Calculated properties

Q: What does r²SCAN-D4//ωB97X-D3(BJ) give for neutral loss of NiPr<sub>2</sub> on electron ionization of gaseous TeCl(NiPr<sub>2</sub>) (products: TeCl⁺ + NiPr<sub>2</sub> + 2 e⁻) (remark: not checked against measurements)?
A: The thermochemical threshold E<sub>th</sub>(0 K) is 10.59 eV.

Task: estimate the PBE0-D3(BJ)//ωB97X-D3(BJ) result for the gas-phase dissociative ionization e⁻ + Pt(OH)(Me-amd) → Pt(Me-amd) + OH⁺ + 2 e⁻ (Me-amd: N,N'-dimethylacetamidinato) (remark: not checked against measurements).
Answer: thermochemical threshold E<sub>th</sub>(0 K) 17.10 eV

Task: estimate the CCSD(T)//ωB97X-D3(BJ) result for the gas-phase ion-pair formation e⁻ + Se(tBu)2 → Se(tBu)⁻ + tBu⁺ + e⁻ (remark: not checked against measurements).
Answer: thermochemical threshold E<sub>th</sub>(0 K) 7.31 eV

Task: estimate the r²SCAN-D4//ωB97X-D3(BJ) result for the gas-phase ion-pair formation e⁻ + Sc(NH2)(OEt)2 → Sc(OEt)2⁺ + NH2⁻ + e⁻ (remark: not checked against measurements).
Answer: thermochemical threshold E<sub>th</sub>(0 K) 9.04 eV

Q: What does r²SCAN-D4//ωB97X-D3(BJ) give for the gas-phase dissociative ionization e⁻ + As(SMe)3 → As(SMe)2 + SMe⁺ (rearranged) + 2 e⁻ (remark: not checked against measurements)?
A: The thermochemical threshold E<sub>th</sub>(0 K) is 10.33 eV.

Task: estimate the CCSD(T)//ωB97X-D3(BJ) result for the gas-phase dissociative ionization e⁻ + TaMeCl4 → TaCl4 + CH3⁺ + 2 e⁻ (remark: not checked against measurements).
Answer: thermochemical threshold E<sub>th</sub>(0 K) 12.14 eV

Task: estimate the CCSD(T)//ωB97X-D3(BJ) result for the gas-phase dissociative ionization e⁻ + Ga(MeCp)Me → GaMe⁺ + MeCp + 2 e⁻ (remark: not checked against measurements).
Answer: thermochemical threshold E<sub>th</sub>(0 K) 9.09 eV

Task: estimate the r²SCAN-D4//ωB97X-D3(BJ) result for the gas-phase dissociative electron attachment e⁻ + NiMe2(tmeda) → NiMe2⁻ + tmeda (tmeda: tetramethylethylenediamine) (remark: not checked against measurements).
Answer: thermochemical threshold E<sub>th</sub>(0 K) 0.61 eV